| Formula | Space group | Case | Theory | Result |
|---|---|---|---|---|
| Ag2NiY3 | P4/mmm, tetragonal | - | PBEsol+DMFT | maximum dynamically screened moment of a d shell in the paramagnetic state 0.066 μB; largest instantaneous d-shell magnetic moment 1.016 μB; quasiparticle mass renormalization 1.072 |
| CdPbNa2Cl6 | R3, rhombohedral | - | SevenNet-l3i5 (machine-learned potential) | K_0 23 GPa |
| Mn2Ca3O5 | Immm, orthorhombic | - | DFT (PBEsol) | net magnetization 0.64 μ_B/atom |
| Mg2CaP2 | P-3m1, trigonal | -3.6% uniaxial strain along [0001] | B3PW91 | theoretical smallest direct gap 3.505 eV; strain energy E_s 8.589 meV atom⁻¹; uniaxial stress (+ tensile, − compressive) -3.382 GPa |